An O atom (bonded to 3 In and 1 Zn; 2.73 Å from the defect) at interstitial H (charge -1; as H on metal; nearest metals In at 1.8 Å, In at 1.9 Å, In at 2.6 Å, Zn at 3.2 Å and In at 3.6 Å) in amorphous phase of InGaZnO₄ (270 K/ps quench) was studied in HSE06 on r²SCAN geometries (remark: such values missed their lab check; a learned potential made the glass; usually not the lowest form at this charge), where its ¹⁷O quadrupole coupling constant (C_Q) equals -2.95 MHz.